| Compound | Space group | Method | Result |
|---|---|---|---|
| rhombohedral Al3 Hf1 Pd4 | R-3m, #166 | DFT-r2SCAN | hyperbolic spectral bandwidth Δ(ħω) 0.00 eV; mean interband ε″ (800–2500 nm) 23 |
| β-K2SO4-type rubidium tetrabromozincate | - | r2SCAN+rVV10 | energy above hull (E_hull) 0.0 meV/atom; cohesive energy of the solid 2.95 eV/atom; D_calc 3.87 g/cc |
| cubic H6 In1 K2 Na1 | Fm-3m, #225 | DFT-r2SCAN | electron DOS effective mass 0.36 m_e; effective density of states for electrons at room temperature 5.4e+18 cm⁻³; energy separation between the two lowest conduction bands 3.69 eV; effective mass of a hole (m*h) 0.83 m_e; hole density-of-states effective mass 1.9 m_e; effective valence band density of states (300 K) 6.6e+19 cm⁻³ |
| rhombohedral Al3 Ca2 Sn1 | R-3m, #166 | DFT-r2SCAN | total DOS at the Fermi energy calculated with SOC 0.39 per eV per atom |
| SrCa2CdBr8 | P2/m | r2SCAN+rVV10 | formation energy -1.98 eV/atom |
| tetragonal ordered CaGa₁.₅Al₂.₅ | P-4m2, #115 | DFT-r2SCAN | maximum ρλ over the transport axes 49.6 ×10⁻¹⁶ Ω m² |
| monoclinic Au1 Ni1 Sb4 | P2₁/c, #14 | DFT-r2SCAN | average Bader volume per Ni atom 14.2 Å^3; average Bader volume per Au atom 23.4 Å^3; average Bader volume per Sb atom 24.8 Å^3 |
| monoclinic C₂H₃CuN₄ | P2₁/c, #14 | DFT-HSE06 | calculated minimum direct energy gap 3.88 eV; calculated band gap including spin-orbit coupling 3.82 eV |
| orthorhombic Na1 O8 Ta3 | Ibam, #72 | DFT-r2SCAN | shear modulus μ 87.8 GPa; E 232 GPa; negative ratio of transverse to axial strain 0.32; D_calc 8.70 g/cc; bulk modulus B 213 GPa; universal anisotropy index (5G_V/GR + KV/KR − 6) 1.2 |
| cubic Ge2 Pd1 | Fm-3m, #225 | DFT-r2SCAN | 400–700 nm absorption cross section per volume of a sphere in water in the small-particle limit 15 μm²/μm³; 700–1350 nm absorption cross section per volume of a sphere in water in the small-particle limit 5.0 μm²/μm³ |
| tetragonal Al1 Ba1 Ga2 Ru1 | P4/mmm, #123 | DFT-r2SCAN | atomic volume 22.5 Å³/atom |
| Ti6MoGa | P-6m2 | DFT-r2SCAN | main component Vzz of the EFG tensor at Mo 2.79 ×10²¹ V/m²; ηQ(Mo) 0.00; magnitude of e²qQ/h at the Mo site 1.48 MHz; highest-frequency Mo NQR line 0.445 MHz; main component Vzz of the EFG tensor at Ga -1.76 ×10²¹ V/m²; ηQ(Ga) 0.00 |